DFT results

crystal	symmetry	system	functional	result
HfZr₂SiC₄	No. 156	(112̄0)-plane biaxial strain: +0.75%	DFT-PBEsol	strain energy 1.357 meV atom⁻¹; average in-plane stress (tensile positive) 2.008 GPa
2H-YCuO₂	-	(101̄0)-plane biaxial strain: +1.6%	DFT-r2SCAN	strain energy 5.984 meV atom⁻¹; average in-plane stress (tensile positive) 4.024 GPa
MgTi2O4	Fd-3m	+2% uniaxial strain along [001]	PET-MAD-S 1.6 (machine-learned potential)	strain energy 1.637 meV atom⁻¹; longitudinal stress in uniaxial tension (+) or compression (−) 2.555 GPa
RhPt₂Zn	No. 65	(001) in-plane biaxial strain of -4.5%, no out-of-plane cell relaxation	PET-OMat-S (machine-learned potential)	strain energy 106.9 meV atom⁻¹; average in-plane stress (tensile positive) -29.56 GPa
BaCa₂SeO₆	No. 148	(0001)-plane biaxial strain: +2%	PET-OMat-S (machine-learned potential)	strain energy 7.481 meV atom⁻¹; average in-plane stress (tensile positive) 3.800 GPa
AgAl₃As₂Te₂	No. 115	(100) in-plane biaxial strain of +1.6%, no out-of-plane cell relaxation	PBEsol+D3(BJ)	strain energy 5.968 meV atom⁻¹; average in-plane stress (tensile positive) 2.280 GPa
4H-ZnS	No. 186	-1% axial strain in the [112̄0] direction	DFT-PBEsol	strain energy 0.576 meV atom⁻¹; longitudinal stress in uniaxial tension (+) or compression (−) -0.962 GPa
B2 NiMn	Pm-3m	+1.6% uniaxial strain along [110], other dimensions held	PET-OMat-S (machine-learned potential)	strain energy 2.420 meV atom⁻¹; longitudinal stress in uniaxial tension (+) or compression (−) 3.899 GPa
hexagonal La2O3	P-3m1	+5.4% shear strain between [1-100] and [0001]	DFT-PBEsol	strain energy 9.657 meV atom⁻¹; τ 3.609 GPa
ScAl3N4	Amm2	-0.8% uniaxial strain along [010]	DFT-PBEsol	strain energy 0.504 meV atom⁻¹; longitudinal stress in uniaxial tension (+) or compression (−) -1.712 GPa
Hf4SnPbAs6	I-42m	+1.6% biaxial strain in the (100) plane, other dimensions held	SevenNet-l3i5 (machine-learned potential)	strain energy 8.069 meV atom⁻¹; average in-plane stress (tensile positive) 3.828 GPa
Ga2AlPAs2	I-4m2	+0.8% biaxial strain in the (001) plane	DFT (LDA)	strain energy 1.033 meV atom⁻¹; average in-plane stress (tensile positive) 0.976 GPa
AgCd₂AlTe₄	No. 121	(001) in-plane biaxial strain of +3%, no out-of-plane cell relaxation	DFT-PBEsol	strain energy 16.17 meV atom⁻¹; average in-plane stress (tensile positive) 2.522 GPa
HfSnO₄	No. 15	(100)-plane biaxial strain: +1.5%	DFT-r2SCAN	strain energy 6.494 meV atom⁻¹; average in-plane stress (tensile positive) 5.946 GPa
Sr₃PbSe₄	No. 123	(001)-plane biaxial strain: +0.5%	r2SCAN+rVV10	strain energy 0.582 meV atom⁻¹; average in-plane stress (tensile positive) 0.614 GPa
Al₂BP₂As	No. 119	uniaxially strained by +2% along [100], zero transverse strain	DFT-r2SCAN	strain energy 4.012 meV atom⁻¹; longitudinal stress in uniaxial tension (+) or compression (−) 3.522 GPa